Calculated properties

When the (21-31) surface of La3GaO6 (R-3) is calculated with PBEsol, the ionization energy is 4.82 eV.
When the Bi₂O₇Ti₂ (100) surface (P4₁) is calculated with r²SCAN, the ionization energy is 6.25 eV.
We ran r2SCAN+rVV10 on the Ca₄LiNaO₂Sb₂ (001) surface (P2/m) and found that its ionization energy is 2.78 eV.
When the Se₂Te (100) surface (C2) is calculated with r2SCAN+rVV10, the ionization energy is 5.29 eV.